Within HSE, Sr4PbSnS6 (C2/m) is found to have a computed minimum direct band gap of 2.516 eV and a median of the energy distribution of optical transitions of 5.325 eV.

Within TASK, La4BiAs2Te (Cmmm) is found to have a DOS near EF (about ±0.4 eV) of 0.283 states/eV per atom.

In the lab, NpCl3 (P63/m) shows a formation enthalpy of -904 kJ/mol (hexagonal, 298 K). NpCl3 (P6_3/m) was studied in SevenNet-0+D3(BJ) (machine-learned potential), where its formation energy equals -1.80 eV/atom.

C6H2Cl2O4 (P21/c) (at 1.5 GPa) was studied in rVV10, where its lowest optical-branch frequency at the BZ center (negative for an imaginary mode) equals 78.26 cm^-1.